Q: What does transition-state theory on PBE0-D3(BJ) give for the gas-phase reaction Ti(OMe)3(OEt) → Ti(OH)(OMe)3 + C2H4 (remark: not checked against measurements)?
A: The lg(k∞/s⁻¹) at T = 200 °C is -15.5, the lg(k∞/s⁻¹) at T = 300 °C is -10.3 and the lg(k∞/s⁻¹) at T = 400 °C is -6.7.

Q: What does DFT-r2SCAN give for the nearest metal to an H on metal at an O vacancy holding two H (charge 0) in amorphous multicomponent oxide with In, Ga and Zn cations in a mole ratio of 1:3:6 (remark: such values missed their lab check; a learned potential made the glass; some sites include a lasting rearrangement of the glass)?
A: The mean absolute ⁷¹Ga NQCC (C_Q) across 4 sites where that atom is Ga is 22.9 MHz, the smallest magnitude of the ⁷¹Ga quadrupole coupling constant C_Q over 4 sites where the metal is Ga is 14.4 MHz, the ⁷¹Ga QCC magnitude (C_Q), max. of 4 sites where the metal is Ga is 30.8 MHz and the ⁷¹Ga NMR C_Q magnitude spread (1σ, 4 sites where that atom is Ga) is 8.4 MHz.

Task: estimate the DFT-r2SCAN result for an O atom (bonded to 1 Ga and 3 Zn; 3.42 Å from the defect) at an O vacancy holding one H (charge -1; as H on metal; the missing O was bonded to 4 Zn; nearest metals Zn at 1.4 Å, Zn at 1.6 Å, Zn at 1.8 Å, Zn at 2.2 Å and Zn at 3.6 Å) in amorphous Ga-Zn mixed oxide with a molar Ga-to-Zn ratio of 1:5 (remark: not checked against measurements; a learned potential made the glass; metals trap two of the electrons, and in HSE06 such forms are almost never as stable as charge +1; without the cell's charged background, about 0.2 eV higher per unit of positive charge; with the core hole its sign may differ).
Answer: initial-state ΔBE(O 1s) vs. the O mean in the defect-free film 0.23 eV and initial-state ΔBE(O 1s) vs. the same atom without the defect -0.24 eV

Q: What does r2SCAN+rVV10 give for an inhibitor layer of ethanol (bound by EtOH + OH* → C2H5O* + H2O) on amorphous HfO2 with 6.7 OH per nm² (1.19 nm² cell) (remark: this method missed its lab check on layers' densities and losses; one patch of a glass that a learned potential made)?
A: The ΔE_rxn per added molecule, 5 → 5.9 nm⁻² is 0.05 eV and the ΔE_rxn per added molecule, 5.9 → 6.7 nm⁻² is 1.09 eV.

Task: estimate the B3LYP-D4/C-PCM result for the second transition state for Si-N bond cleavage in the silicon nitride cluster model Si(NHSiH3)2(NH2)-NH2 by H3PO4 in water (3 further explicit waters, etchant at 1 mol/L, associative path; at this point: Si-N breaks).
Answer: interatomic distance r(Si-N) for the bond to the departing group 2.799 angstrom and imag. freq. (abs. value) 84 cm^-1

Q: What does r2SCAN+rVV10 give for single Rh atom on S-deficient freestanding monolayer 1T-PtS2, one S atom removed from the top surface (adsorbed from below)?
A: The net Bader charge of Rh is 0.42 e, the Rh magnetic moment (Hirshfeld) is 0.83 Bohr magnetons, the total magnetic moment is 1 Bohr magnetons, the minimum Rh–S distance is 2.20 angstrom and the minimum Rh–Pt distance is 2.67 angstrom.

Task: estimate the r2SCAN+rVV10 result for an O atom (bonded to H and C, and to Si of the surface) of intact adsorbed iPrOH on bare NiSi(010), in the setting Pnma, whose b is the shortest axis (coverage 0.89 per nm²) (remark: the thin slab distorts; the surface is metastable, as it has a lower form).
Answer: d(O–H) 1.00 angstrom, d(O–C) 1.50 angstrom, oxygen–silicon bond distance to the surface 1.85 angstrom and vertical position with respect to the top non-H surface atom prior to adsorption 1.6 angstrom

Q: What does rev-vdW-DF2 give for atomic F adsorbed on bare Re(0001) (coverage 0.95 per nm²)?
A: The shortest bond from adsorbate F to surface Re is 2.23 angstrom.

Task: estimate the DFT-PBEsol result for Ru (space group #194) (under uniaxial tension along [10-11], all other stress components relaxed) (remark: the same calculation in r2SCAN missed its lab check).
Answer: ideal tensile strength σ_ideal at the first Cauchy stress maximum 30.7 GPa

Q: What does r2SCAN-D4//PBE0-D3(BJ) give for the gas-phase reaction [CuI]2 → 2 CuI (remark: not checked against measurements)?
A: The dissociation enthalpy ΔH at 298 K is 247.0 kJ/mol.

Q: What does DFT-PBEsol give for AlN (space group P63mc) (wurtzite structure, in shear on (0001) along [1-100], other stresses relaxed) (remark: not checked against measurements)?
A: The γ_eng at τ_peak is 28 %.

Task: estimate the rev-vdW-DF2//r2SCAN+rVV10 result for the reaction 2 Bi (top layer) → Bi2(g) + a dimer vacancy (desorption of a group V dimer) at the two atoms of one dimer (bare Bi and bare Bi) on clean bismuth-terminated germanium (001) surface, 2×1 (lateral cell area of 2.56 nm²) (remark: not checked against measurements; for the first to leave a perfect terrace; its electronic state is in doubt).
Answer: energy of reaction to the separated products 3.47 eV

Q: What does DFT-r2SCAN give for an O atom (bonded to 2 In, 1 Ga and 1 Zn; 2.99 Å from the defect) at an O vacancy holding one H (charge -1; as H on metal; the missing O was bonded to 1 In, 1 Ga and 1 Zn; nearest metals Ga at 1.4 Å, In at 1.7 Å, Zn at 2.2 Å, Zn at 3.3 Å and In at 3.5 Å) in amorphous-phase InGaZnO4 (remark: not checked against measurements; a learned potential made the glass; metals trap two of the electrons, and in HSE06 such forms are almost never as stable as charge +1; without the cell's charged background, about 0.2 eV higher per unit of positive charge; with the core hole its sign may differ)?
A: The initial-state ΔBE(O 1s) vs. the O mean in the defect-free film is 0.27 eV and the initial-state ΔBE(O 1s) vs. the same atom without the defect is 0.08 eV.

Q: What does ωB97M-V/SMD//B3LYP-D4 with no outer waters give for [TeO2F3(OH)]²⁻ dissolved in water (S = 0 state in an octahedral environment)?
A: The E_HOMO is -10.196 eV, the LUMO energy (may be a diffuse state) is 0.081 eV, the ΔE_solv (continuum model) is -891.6 kJ/mol and the dipole moment (origin at the center of mass) is 3.40 D.

Task: estimate the r2SCAN on r2SCAN+rVV10 geometries result for a Hf atom (in Cl3Hf; bonded to 3 Cl, and to 3 F of the surface) of reacted HfCl4 (split into Cl3FHf (with F from the slab, on F) and Cl (on Si)) on Si(100)-(2×1), with one F on each dimer atom (coverage 0.85 per nm²) (remark: other products may be lower).
Answer: Bader charge on Hf in the ground state 2.46 e, Hf Bader charge (core-hole state, incl. hole charge) 2.52 e and increase in the adsorbate's Bader electron population with the core hole (an overestimate of the charge transfer) 0.25

Q: What does r2SCAN-D4//ωB97X-D3(BJ) give for gaseous Ru(PMe3) (name: (trimethylphosphine)ruthenium) (remark: not checked against measurements)?
A: The VIE is 5.64 eV, the IP_ad is 5.49 eV, the EA_vert is 0.66 eV, the adiabatic electron affinity is 0.78 eV and the vertical detachment energy (VDE) of the anion is 0.53 eV.